Simulation summary

formula  space group  theory  net moment [μB/atom]  measured
D019 trititanium aluminide  -  PBE  0.00  -
thallium hexachloroosmate  I4/mmm, No. 139  r²SCAN+rVV10  0.00  -
CrFe₃O₆  C2, No. 5  r²SCAN+U  0.20  -
Sc₄CoLaI₈  P4/m, No. 83  r²SCAN+U+rVV10  0.00  -
Ce3GeSi5  P-62m  PBE  0.00  -
Ti₂EuLiO₆  R3, No. 146  r2SCAN  0.60  -
Na₄SI₂  P3̄m1, No. 164  HSEsol  0.00  -
TiMgSrO₄  Cmc2₁, No. 36  r2SCAN  0.00  -
MoS2Br3  P-1  r²SCAN+U+rVV10  0.00  -
Sn₃AlIn₂Au₄  P3m1, No. 156  r2SCAN  0.00  -
yttrium tetraboride  P4/mbm, No. 127  r2SCAN  0.00  -
Mn ferrite  R3m, No. 160  r²SCAN+U  0.71  MnFe2O4 (spinel, Fd-3m): saturation moment per atom = 0.657 μB (approximate)
GaZn₂CuTe₄  I4̄2m, No. 121  HSE06  0.00  -
MgCuI₃  C222, No. 21  r²SCAN+rVV10  0.00  -
FeZrP  Pnma, No. 62  PBE  0.00  -
AlVIr₂  Fm3̄m, No. 225  PBE  0.49  -
indium monoselenide  Iba2, No. 45  vdW-DF3-opt2  0.00  -
NiV₄B₄H  Imm2, No. 44  r2SCAN  0.00  -
magnesium hydrogen sulfate  C2/c, No. 15  HSE06+D3  0.00  -
ScWCl6  Fm-3m  r²SCANh  0.00  -
PdCoCl₄  P2/m, No. 10  r²SCAN+rVV10  0.00  -
HgCrF6  R-3  r²SCAN+rVV10  0.00  -
Th2N2Te  I4/mmm  optB86b-vdW  0.00  -
lead zirconium oxide  Pnma, No. 62  r2SCAN  0.00  -
CuPSe₄  C2/c, No. 15  r2SCAN  0.00  -
ThYPSe₃  P2₁/m, No. 11  r²SCAN+rVV10  0.00  -
ReO2Cl2  I4/mmm  r²SCAN+rVV10  0.00  -
VCdAsO₆  Cm, No. 8  r²SCAN+rVV10  0.00  -
V₂ZrB₆  P6/mmm, No. 191  r2SCAN  0.00  -
Tl2(BF4)F  I-42m  r2SCAN  0.00  -
ilmenite-type NaNbO3  R-3  HSE06  0.00  -
ordered Hf₀.₅Ti₀.₅O₂  P2/c, No. 13  PBE  0.00  -